Crystal, Space group, Theory, Remark, Highest zone-center phonon [cm-1]
ZnTeO4, Pnma, DFT (PBE), without LO-TO splitting, 774
FePd, Pm-3m, EAM (force field), not the ground state; without LO-TO splitting, 226
TiFe2SrO6, R3, rigid-ion Morse (force field), without LO-TO splitting, 810
NiRuV2Si2, R3m, PET-OMat-S (machine-learned potential), without LO-TO splitting, 300